First-principles data

the reaction RuO(CH2CHCHCH2)* → RuO* + CH2CHCHCH2* on Ru(10-15)
functional: harmonic transition-state theory on RPBE//rev-vdW-DF2
remark: a bond is so stretched that an adsorbate may be little more than its pieces
lg(k_fwd/s⁻¹) at 200 °C: 10.4
lg(k_fwd/s⁻¹) at 300 °C: 10.8
lg(k_fwd/s⁻¹) at 400 °C: 11.1

amorphous InGaZnO_x (In/Ga/Zn molar ratio 3/2/1), O atom (neighbours Zn at 2.09 Å (which has 4 O), In at 2.10 Å (7 O), In at 2.13 Å (5 O), In at 2.14 Å (6 O); 3.76 Å from the defect) at interstitial H (charge -1; as H on metal; nearest metals Zn at 1.7 Å, Zn at 1.8 Å, Ga at 3.1 Å, Zn at 3.1 Å and Ga at 3.2 Å)
functional: DFT (r2SCAN)
remark: not checked against measurements; a learned potential made the glass; usually not the lowest form at this charge; without the cell's charged background, about 0.2 eV higher per unit of positive charge; with the core hole its sign may differ
initial-state O 1s binding energy relative to the average for oxygen in the defect-free film: -0.61 eV
defect-induced initial-state shift in the O 1s binding energy of the same atom: -0.41 eV

SiH2I2 adsorbed on Cl-precovered (9.2 nm⁻²) Si-terminated TaSi2(10-12), 1.53 nm² cell
functional: rev-vdW-DF2
remark: the surface itself rearranges; the layer rearranges into a lower form than its reference; it may split as it lands; may include a further rebuilding of the surface; the layer is metastable
I-Si bond length of the adsorbed species: 2.46 Å
longest Si-H bond length in the adsorbate: 1.49 Å

titanium nitride (Fm-3m, #225), ordered Fe-for-Ti substitution (1 per 8 Ti sites), neutral Ti7FeN8 cell of symmetry Fm-3m, in tension along [100], other stresses relaxed
functional: DFT (r2SCAN)
net magnetic moment M per 16-atom cell at tensile strain ε = 0%: 3.55 μ_B
net magnetic moment M per 16-atom cell at tensile strain ε = 1%: 3.53 μ_B
net magnetic moment M per 16-atom cell at tensile strain ε = 2.5%: 3.49 μ_B
net magnetic moment M per 16-atom cell at tensile strain ε = 5%: 3.43 μ_B
net magnetic moment M per 16-atom cell at tensile strain ε = 7.5%: 3.39 μ_B
net magnetic moment M per 16-atom cell at tensile strain ε = 10%: 3.39 μ_B